First-principles data

| Crystal | Symmetry | System | Theory | Remark | Electron effective mass [m_e] |
|---|---|---|---|---|---|
| LuScCl6 | R3 | - | revPBE | doubtful | 4.55 |
| CdZnTe2 | P-4m2 | -0.8% uniaxial strain along [001] | PBEsol+D3(BJ) | - | 0.08 |
| ZrPtS4 | P2/m | - | PBE+D3(BJ) | - | 0.42 |
| rhombohedral sodium niobate | R3c | - | DFT (PBE) | - | 1.07 |